* Sr4IrPd in C2/c, (001) surface, 12.8 Å film: r²SCAN mean distance to the nearest neighbour 2.895 Å, distance between the film's outermost nuclei 12.01 Å, shortest distance between two atoms 2.516 Å
* Hf2WTiO8 in Cmm2, #35, (010) surface, slab thickness = 10.1 Å: r²SCAN mean distance to the nearest neighbour 1.956 Å, distance between the film's outermost nuclei 9.326 Å, shortest distance between two atoms 1.815 Å
* In2Te, (100)-oriented slab, thickness ~9 Å, Ag replacing the outermost In atoms: PBEsol mean distance to the nearest neighbour 2.785 Å, height between the outermost atoms 6.682 Å, distance from a replaced site to the nearest atom of the rest of the film 2.719 Å
* AgCu2PSe4 in I-42m, #121, (100) surface, slab thickness = 14.3 Å: r²SCAN mean distance to the nearest neighbour 2.312 Å, distance between the film's outermost nuclei 14.41 Å, shortest distance between two atoms 2.169 Å
* Co8Pt3 in C2/m, (100) surface, 3.9 Å film: r²SCAN mean distance to the nearest neighbour 2.402 Å, distance between the film's outermost nuclei 3.069 Å, shortest distance between two atoms 2.330 Å
* Al6AsSb5 in C2, #5, (100) surface, slab thickness = 19.3 Å: HSE06 mean distance to the nearest neighbour 2.582 Å, distance between the film's outermost nuclei 17.73 Å, shortest distance between two atoms 2.448 Å
* ZrPtSi in P-62m, #189, (10-10) surface, slab thickness = 9.5 Å: r²SCAN mean distance to the nearest neighbour 2.537 Å, distance between the film's outermost nuclei 7.953 Å, shortest distance between two atoms 2.353 Å
* InAl2B2As5 in R3m, (11-20) surface, 7.6 Å film: r²SCAN mean distance to the nearest neighbour 2.230 Å, distance between the film's outermost nuclei 7.201 Å, shortest distance between two atoms 2.034 Å
* La5P4S in I4/mmm, #139, (110) surface, slab thickness = 11.9 Å: r²SCAN mean distance to the nearest neighbour 2.935 Å, distance between the film's outermost nuclei 9.053 Å, shortest distance between two atoms 2.866 Å
* dihafnium sulfide (Hf2S) in P-3m1, #164, (11-20) surface, slab thickness = 6.8 Å: r²SCAN mean distance to the nearest neighbour 2.535 Å, distance between the film's outermost nuclei 5.679 Å, shortest distance between two atoms 2.489 Å
* Fr2Ni3S4 in Fmmm, #69, (110) surface, slab thickness = 7.6 Å: r²SCAN mean distance to the nearest neighbour 2.469 Å, distance between the film's outermost nuclei 6.467 Å, shortest distance between two atoms 2.075 Å
* Zr2GaC in R3m, #160, (11-20) surface, slab thickness = 9.9 Å: r²SCAN mean distance to the nearest neighbour 2.309 Å, distance between the film's outermost nuclei 8.199 Å, shortest distance between two atoms 2.155 Å
* NbW4 in C2/m, (100) surface, 6.5 Å film: r²SCAN mean distance to the nearest neighbour 2.648 Å, distance between the film's outermost nuclei 4.928 Å, shortest distance between two atoms 2.624 Å
* InAlBi2 in I-42d, (110) surface, 4.6 Å film: r²SCAN mean distance to the nearest neighbour 2.768 Å, distance between the film's outermost nuclei 3.171 Å, shortest distance between two atoms 2.719 Å
* Co2AgAl4 in R3m, (11-20) surface, 4.2 Å film: PBEsol mean distance to the nearest neighbour 2.445 Å, distance between the film's outermost nuclei 2.959 Å, shortest distance between two atoms 2.172 Å
* Ti3NbC2N2 in R3m, (11-20) surface, 6.1 Å film: r²SCAN mean distance to the nearest neighbour 2.012 Å, distance between the film's outermost nuclei 4.707 Å, shortest distance between two atoms 1.949 Å